Simulation summary

We ran r²SCAN on rocksalt Al$_{0.75}$Sc$_{0.25}$N co-doped with 2.08% Si on the cation sublattice and 2.08% C on the anion sublattice (relaxed lattice parameters and positions (zero stress), one Al$_{35}$Sc$_{12}$SiCN$_{47}$ SQS, no configurational averaging) (remark: the same calculation in r2SCAN+rVV10 missed its lab check) and found that its energy relative to the wurtzite phase is 227.7 meV per formula unit.

We ran HSE06-D3(BJ)//r²SCAN+rVV10 on the reaction SiH3(NiPr2) → SiH3* + NiPr2* (dissociative adsorption) on clean rutile TiO$_{2}$(110) (1.15 nm² simulation cell) (remark: r2SCAN+rVV10 missed its lab check on barriers; sensitive to the slab's thickness) and found that its activation barrier (from the adsorbed state) is 0.99 eV, its transition-state energy (relative to the separated reactants) is -0.24 eV, its reverse barrier is 1.63 eV and its overall barrier (largest rise from any state to a later one) is 0.99 eV.

When the gas-phase reaction MoCp2 + Si(OH)(CH3)(OSiH3)2 → MoH(OSi(CH3)(OSiH3)2)Cp2 (second reactant: a molecular model of a silanol beside a methyl; surface modeled: a low-k organosilicate) is calculated with transition-state theory with Eckart tunneling on ωB97M-V//ωB97X-D3(BJ) (remark: not checked against measurements; needs a change of spin, so may be far slower; another path, which needs no crossing of spins, may set the rate), the log10 of the reaction probability per collision (100 °C, singlet path, high-pressure limit) is -11.5, the log10 of the reaction probability per collision (200 °C, singlet path, high-pressure limit) is -10.8, the log10 of the reaction probability per collision (300 °C, singlet path, high-pressure limit) is -10.4 and the log10 of the reaction probability per collision (400 °C, singlet path, high-pressure limit) is -10.0.

When the jump of one host Hf atom into a neighboring Hf vacancy in Al$_{3}$Hf (space group I4/mmm) (D0_22, d = 3.92 Å, Δ(x, y, z) = (0, -1, 0) in fractional coordinates) is calculated with r²SCAN + a wind-force scattering model (remark: this method missed its lab check; may depend on the cell's size; another atom leaves its site on the way; its sign is often wrong in transition metals), the electron-wind coefficient K, the wind's effective charge times the resistivity (negative if pushed along the electron flow) (current along the jump) is -337 μΩ cm.

We ran r²SCAN on VN (space group Fm$\bar{3}$m) (under [111] uniaxial tensile stress) (remark: in r2SCAN the structure is unstable, or nearly so, even before it's strained) and found that its transverse strain (perpendicular to the load and to [1-10], at 45% tensile strain) is -8.8 %, its transverse strain (perpendicular to the load and to [1-10], at 47.5% tensile strain) is -9.2 %, its transverse strain (perpendicular to the load and to [1-10], at 50% tensile strain) is -9.4 %, its transverse strain (perpendicular to the load and to [1-10], at 52.5% tensile strain) is -9.6 %, its transverse strain (perpendicular to the load and to [1-10], at 55% tensile strain) is -9.8 % and its transverse strain (perpendicular to the load and to [1-10], at 57.5% tensile strain) is -10.0 %.

When Pt on the Ge site in α-GeSe (space group Pnma) is calculated with r²SCAN+rVV10, the distance from the Pt atom to its nearest neighbour, Ge (charge 0) is 2.43 Å, the displacement of the Pt atom from the lattice site (charge 0) is 1.51 Å, the distance from the Pt atom to its nearest neighbour, Ge (charge -2) is 2.47 Å, the displacement of the Pt atom from the lattice site (charge -2) is 1.10 Å, the distance from the Pt atom to its nearest neighbour, Ge (charge -3) is 2.42 Å and the displacement of the Pt atom from the lattice site (charge -3) is 1.08 Å.

We ran r²SCAN+rVV10 on the band of the Si-O stretch of O bonded to Ga and Si (one mode per cell) at the reacting site before the step O-SiH2(NEt2)* + H2O → O-SiH2(OH)* + HNEt2 (earlier: SiH2(NEt2)2 binds at O-H and loses NEt2 as HNEt2) on a-InGaZnO$_{4}$ surface at a coverage of 6.9 OH/nm² (slab model with a cell area of 1.2 nm²) (remark: not checked against measurements; one small patch, and a learned potential made the glass) and found that its infrared intensity (per cell, field normal to the surface) is 17 km/mol.

When the splitting of SiH$_{3}$CH$_{3}$* into CH$_{3}$* and SiH$_{3}$* on the silicon-terminated (111) face of NiSi$_{2}$ already carrying 9.5 adsorbed chlorine atoms per square nanometer (periodic surface cell of 1.15 square nanometres) is calculated with rev-vdW-DF2 (remark: this method missed its lab check on clean surfaces' barriers; the surface itself rearranges; the barrier may be too high, as the path starts above the reactants' lowest state; the layer rearranges into a higher form than its reference, and a lower one may exist), the activation barrier from the adsorbed reactant is 3.04 eV.

When the ligand transfer F* + SiCl(CH3)3 → Cl* + SiF(CH3)3, which hands Cl to a top Ga atom (originally bonded to 5 F) on GaF$_{3}$(01$\bar{1}$2) surface at its five-coordinated site (in-plane supercell area: 2.01 nm2) is calculated with rev-vdW-DF2//r²SCAN+rVV10 (remark: r2SCAN+rVV10 missed its lab check on barriers; a lower path may exist), the activation barrier (from the adsorbed state) is 0.58 eV, the transition-state energy (relative to the separated reactants) is -0.47 eV and the reverse barrier (from the adsorbed products) is 0.78 eV.

When an In atom (bonded to 4 O and 1 H; to 5 O without the defect; 2.13 Å from the defect) at an O vacancy holding one H (charge +1; as H on metal; the missing O was bonded to 3 In; nearest metals In at 2.0 Å, In at 2.1 Å, In at 2.4 Å, Ga at 3.1 Å and Zn at 3.3 Å) in amorphous multicomponent oxide with In, Ga and Zn cations in a mole ratio of 2:3:1 is calculated with HSE06 on r²SCAN geometries (remark: such values missed their lab check, which had only other elements; a learned potential made the glass), the quadrupole coupling C_Q of ¹¹⁵In is 113 MHz.

We ran r²SCAN+rVV10 on the reaction O-H* + O-Ti(NMe2)3* → (O)2Ti(NMe2)2* + HNMe2 (later ligand exchange; following O-H* + Ti(NMe2)4 → O-Ti(NMe2)3* + HNMe2; the grafted Ti is bonded to one O of the surface) on dimerized silicon (100)-(2×1) whose dimers each carry one hydrogen atom and one OH group, the latter always on the same side of the row (computational cell spanning 1.18 nm^2) (remark: may be largely strain) and found that its change in the cell's outward dipole (after the step, with any gaseous product gone, from the surface before the step) is -0.07 e Å.

When the reaction Al(MeCp)Cl* → Al(MeCp)* + Cl* on Al-terminated D023-ZrAl3(110) is calculated with harmonic transition-state theory on RPBE//rev-vdW-DF2, the log10 of the forward rate constant in s⁻¹ (200 °C) is 12.5, the log10 of the forward rate constant in s⁻¹ (300 °C) is 12.6, the log10 of the forward rate constant in s⁻¹ (400 °C) is 12.7 and the log10 of the backward rate constant in s⁻¹ (300 °C, per site at unit coverages) is 10.3.